First-principles data

When a Cl atom (bonded to Mo; Cl-Mo 2.24 Å) of intact adsorbed MoOCl4 on amorphous SiO2 after drying, with 1.4 free OH/nm² and exposed, strained Si centers (coverage 0.69 per nm²) is calculated with r2SCAN ΔSCF on r2SCAN+rVV10 geometries (remark: its lab check passed, but had no case like this; one small patch, and a learned potential made the glass; the surface is metastable, as it has a lower form; at best metastable, as a reacted form is lower; less sure, as electrons probably drifted into a level that the hole pulls down), the EB(Cl 2p3/2) (adsorbate-free surface E_vac = 0, calibrated to one experimental line) is 206.01 eV.
We ran r2SCAN ΔSCF on r2SCAN+rVV10 geometries on a Cl atom (bonded to Si of the surface; one of 2 alike) of reacted TaCl5 (split into Cl3Ta (on Ni and Si) and 2 × Cl (on Si)) on clean NiSi(010) slab (Miller indices referred to the Pnma cell with b shortest) (coverage 0.89 per nm²) (remark: its lab check passed, but had no case like this; the thin slab distorts; the surface is metastable, as it has a lower form; other products may be lower) and found that its binding energy Eb of the chlorine 2p3/2 level with respect to the Fermi energy after calibration to one experimental line is 198.61 eV.
We ran RPBE ΔSCF on r2SCAN+rVV10 geometries on a Cl atom (in Cl4Ta; bonded to Ta, and to 2 Ru of the surface) of reacted TaCl5 (split into Cl4Ta (on Al and Ru) and Cl (on Al and Ru)) on RuAl(110) (clean surface) (coverage 1.00 per nm²) (remark: its lab check passed, but had no case like this; other products may be lower) and found that its binding energy Eb of the chlorine 2p3/2 level with respect to the Fermi energy after calibration to one experimental line is 198.77 eV.
We ran PBEsol ΔSCF on r2SCAN+rVV10 geometries on a Cl atom (in CH3AlCl; bonded to Al) of reacted AlMe2Cl (split into CH3AlCl (on Ir and O) and CH3 (on O)) on Ir(111) with a quarter monolayer of O adsorbed at fcc hollows in a (2×2) pattern (coverage 0.98 per nm²) (remark: its lab check passed, but had no case like this; other products may be lower) and found that its binding energy Eb of the chlorine 2p3/2 level with respect to the Fermi energy after calibration to one experimental line is 198.46 eV.
When a Cl atom (bonded to Si; accepting an H bond from O) of intact adsorbed SiH2Cl2 on OH-terminated amorphous Al2O3 (7.2 OH nm⁻²) (coverage 0.90 per nm²) is calculated with r2SCAN ΔSCF on r2SCAN+rVV10 geometries (remark: its lab check passed, but had no case like this; one small patch, and a learned potential made the glass; the surface is metastable, as it has a lower form; a bond of the surface opens), the EB(Cl 2p3/2) (adsorbate-free surface E_vac = 0, calibrated to one experimental line) is 204.85 eV.
When a surface Cl atom (bonded to Si; 1.7 Å below the adsorbate-free surface's top heavy atom) beside intact adsorbed RuO4 on Si(100)-(2×1), with one Cl on each dimer atom (coverage 0.85 per nm²) is calculated with PBEsol ΔSCF on r2SCAN+rVV10 geometries (remark: its lab check passed, but had no case like this; at best metastable, as a reacted form is lower; a bond of the surface opens), the EB(Cl 2p3/2) (adsorbate-free surface E_vac = 0, calibrated to one experimental line) is 204.65 eV.
When a Cl atom (in C3H7Cl2Si; bonded to Si, and to Ru of the surface; one of 2 alike) of reacted Si(nPr)Cl3 (split into C3H7Cl2Si (on Ru) and Cl (on Ru)) on bare Ru(0001) slab (coverage 0.99 per nm²) is calculated with r2SCAN ΔSCF on r2SCAN+rVV10 geometries (remark: its lab check passed, but had no case like this; other products may be lower), the binding energy Eb of the chlorine 2p3/2 level with respect to the Fermi energy after calibration to one experimental line is 199.14 eV.
We ran PBEsol ΔSCF on r2SCAN+rVV10 geometries on a Cl atom (bonded to Hf of the surface) of reacted MoO2Cl2 (split into ClMoO2 (on Hf and O) and Cl (on Hf)) on amorphous HfO2 bearing 6.7 fluorine atoms per square nanometer (coverage 0.84 per nm²) (remark: its lab check passed, but had no case like this; one small patch, and a learned potential made the glass; the surface is metastable, as it has a lower form; other products may be lower) and found that its EB(Cl 2p3/2) (adsorbate-free surface E_vac = 0, calibrated to one experimental line) is 203.54 eV.
When a Cl atom (bonded to Ga; accepting an H bond from N; one of 3 alike) of intact adsorbed GaCl3 on (0001) face of beta-Si3N4 bearing 6.0 NH2 and 6.0 NH species per square nanometre (coverage 0.67 per nm²) is calculated with HSE06 ΔSCF on r2SCAN+rVV10 geometries (remark: its lab check passed, but had no case like this), the EB(Cl 2p3/2) (adsorbate-free surface E_vac = 0, calibrated to one experimental line) is 203.04 eV.
When a Cl atom (in a molecule with no bond to the surface; accepting 2 H bonds from O) of intact adsorbed SiMe3Cl on OH-terminated amorphous InGaZnO4 (6.9 OH nm⁻²) (coverage 0.86 per nm²) is calculated with r2SCAN ΔSCF on r2SCAN+rVV10 geometries (remark: its lab check passed, but had no case like this; one small patch, and a learned potential made the glass; the surface is metastable, as it has a lower form; partly dissociated, with a bond stretched by over 18%; at best metastable, as a reacted form is lower), the EB(Cl 2p3/2) (adsorbate-free surface E_vac = 0, calibrated to one experimental line) is 202.40 eV.
When a Cl atom (bonded to 3 Co of the surface) of reacted SiHCl3 (split into Cl2Si (on Co), H (on Co) and Cl (on Co)) on bare Co(0001) (coverage 1.19 per nm²) is calculated with RPBE ΔSCF on r2SCAN+rVV10 geometries (remark: its lab check passed, but had no case like this; other products may be lower), the binding energy Eb of the chlorine 2p3/2 level with respect to the Fermi energy after calibration to one experimental line is 198.65 eV.
We ran r2SCAN ΔSCF on r2SCAN+rVV10 geometries on a Cl atom (in Cl4W; bonded to W, and to 2 Mo of the surface) of the adsorbed product of the step WCl5 → WCl4* + Cl* on bare Mo(110) (coverage 0.89 per nm²) (remark: its lab check passed, but had no case like this; the product may have lower forms) and found that its binding energy Eb of the chlorine 2p3/2 level with respect to the Fermi energy after calibration to one experimental line is 199.22 eV.
When a Cl atom (bonded to Al of the surface) of reacted HCl (split into Cl (on Al) and H (on Al)) on bare Al(111) slab (coverage 0.91 per nm²) is calculated with r2SCAN ΔSCF on r2SCAN+rVV10 geometries (remark: its lab check passed, but had no case like this; other products may be lower), the binding energy Eb of the chlorine 2p3/2 level with respect to the Fermi energy after calibration to one experimental line is 198.08 eV.
We ran r2SCAN ΔSCF on r2SCAN+rVV10 geometries on a Cl atom (in Cl3Hf; bonded to Hf) of the adsorbed product of the step HfCl4 → HfCl3* + Cl* on GaN(10-10) (clean surface) (coverage 1.01 per nm²) (remark: its lab check passed, but had no case like this; the product may have lower forms) and found that its EB(Cl 2p3/2) (adsorbate-free surface E_vac = 0, calibrated to one experimental line) is 204.29 eV.
When a Cl atom (bonded to 3 In of the surface) of the adsorbed product of the step MoO2Cl2 → MoO2Cl* + Cl* on bare bixbyite In2O3(111) (coverage 0.56 per nm²) is calculated with r2SCAN ΔSCF on r2SCAN+rVV10 geometries (remark: its lab check passed, but had no case like this; the product may have lower forms), the EB(Cl 2p3/2) (adsorbate-free surface E_vac = 0, calibrated to one experimental line) is 204.54 eV.